SrCaTiO4 in Pbcm / r²SCAN / calculated density: 4.38 g/cc / decomposition energy ΔE_d (compound minus competing phases): 39 meV atom⁻¹ / crystal binding energy relative to isolated atoms: 6.18 eV/atom
Ir4TaGe in #21, (0 1 0) surface / r²SCAN / vacuum work function: 4.66 eV
Nb7HfAg8O24 in #146, (10-11) surface / r²SCAN / specific surface energy: 0.79 J/m2
K5(CN2)2(NH2) in #56 / r2SCAN+rVV10 / magnetic moment: 0.00 μB/atom
Ta4Nb3Te14 in Ama2 / r2SCAN+rVV10 / magnetic moment: 0.00 μB/atom
RhInSc6Bi8Sr16O48 in #2, (1 0 0) surface / r²SCAN (remark: may be polar) / specific surface energy: 1.23 J/m2
La2WO6 in Ccce / r²SCAN / ion-clamped dielectric constant (r²SCAN): 4.07
CoPdPt in P-3m1 / r²SCAN / compression modulus: 210 GPa